We ran PBE0 on the point defect As_{P}⁰ (site 1 of 2) in Ga₅In₃P₂As₆ (P1, triclinic) (32-atom cell) and found that its computed width of the largest electronic gap close to E_F is 1.460 eV and its computed highest occupied to lowest unoccupied eigenvalue gap is 1.460 eV.
When the point defect Mo_{W} in hafnium tungstate (P3̄m1, trigonal) (1 in 6) is calculated with HSE06, the computed width of the largest electronic gap close to E_F is 5.095 eV and the computed highest occupied to lowest unoccupied eigenvalue gap is 5.095 eV.
When the point defect Ir_{Ta} (site 2 of 2) in Ta₄SrO₁₁ (P6₃22, hexagonal) (1 in 8) is calculated with HISS (remark: doubtful), the computed width of the largest electronic gap close to E_F is 3.115 eV.
When the point defect V_{Se}⁰ (site 4 of 4) in ordered ZrS₀.₄Se₁.₆ (C2/m, monoclinic) (30-atom cell) is calculated with mTASK (remark: doubtful: the moment doesn't fit the electron count, so bands are partly filled on this k-mesh), the computed width of the largest electronic gap close to E_F is 0.810 eV and the computed highest occupied to lowest unoccupied eigenvalue gap is 0.000 eV.
We ran DD-RSH-CAM on Si substituting for Bi (site 3 of 3) in Bi3InS6 (Cm) (1 in 9) (remark: doubtful: the k-mesh, or the interpolation on it, may be too coarse) and found that its computed width of the largest electronic gap close to E_F is 1.112 eV and its total spin moment m_s of the cell is 1 Bohr magnetons.
When the point defect F_{Cl} in NbCl₂BrI (Immm, orthorhombic) (1 in 12) is calculated with DD-RSH-CAM, the computed width of the largest electronic gap close to E_F is 2.612 eV and the computed highest occupied to lowest unoccupied eigenvalue gap is 2.612 eV.
When the point defect Ge_{As} in AlGa₃P₂As₂ (Amm2, orthorhombic) (1 in 8) is calculated with r2SCAN+rVV10+SOC, the computed width of the largest electronic gap close to E_F is 1.120 eV and the computed highest occupied to lowest unoccupied eigenvalue gap is 0.000 eV.
We ran HISS on CuPN2 (I-42d) and found that its computed width of the largest electronic gap close to E_F is 3.997 eV and its computed highest occupied to lowest unoccupied eigenvalue gap is 3.997 eV.
When the point defect Te_{Nb} in ferroelectric lithium metaniobate (25% Te) is calculated with TM, the computed width of the largest electronic gap close to E_F is 2.108 eV and the computed highest occupied to lowest unoccupied eigenvalue gap is 0.000 eV. As measured, undoped LiNbO3 (R3c) has an optical gap of 3.7 eV (single crystal).
When N substituting for O (next to 3 Ni) in Ni3ZnO7 (R-3) (1 in 28) is calculated with RS-DDH, the computed width of the largest electronic gap close to E_F is 1.565 eV, the computed highest occupied to lowest unoccupied eigenvalue gap is 1.565 eV, the total spin moment m_s of the cell is 1 Bohr magnetons and the largest on-site spin moment is 0.596 Bohr magnetons.
We ran HSE06 on the point defect Pd_{Sn} in rutile tin(IV) oxide (6.25% Pd) and found that its computed width of the largest electronic gap close to E_F is 3.175 eV and its computed highest occupied to lowest unoccupied eigenvalue gap is 3.175 eV. In experiments on undoped SnO2 (P42/mnm), the band gap is 3.6 eV (bulk).
We ran HSEsol on the point defect K_{Cs} in Tl₂RbCsI₄ (P2/m, monoclinic) (1 in 4) and found that its computed width of the largest electronic gap close to E_F is 3.593 eV and its computed highest occupied to lowest unoccupied eigenvalue gap is 3.593 eV.
When the point defect As_{Se} in Sn₂ZrS₄Se₂ (C2/m, monoclinic) (1 in 12) is calculated with r2SCAN+D3(BJ), the computed width of the largest electronic gap close to E_F is 0.233 eV and the computed highest occupied to lowest unoccupied eigenvalue gap is 0.000 eV.
When MoLi₃O₃F₃ (R3, rhombohedral) is calculated with r2SCAN+D3(BJ), the computed width of the largest electronic gap close to E_F is 4.470 eV and the computed highest occupied to lowest unoccupied eigenvalue gap is 4.470 eV.
We ran PBEsol on the point defect Hᵢ⁰ in rubidium bisulfide (P2₁/m, monoclinic) (36-atom cell) and found that its computed width of the largest electronic gap close to E_F is 2.980 eV and its computed highest occupied to lowest unoccupied eigenvalue gap is 0.000 eV.
We ran LDA on a neutral Br vacancy (next to 2 Ca and 1 Hg) in Ca2HgBr6 (C2/m) (27-atom cell) and found that its computed width of the largest electronic gap close to E_F is 0.927 eV.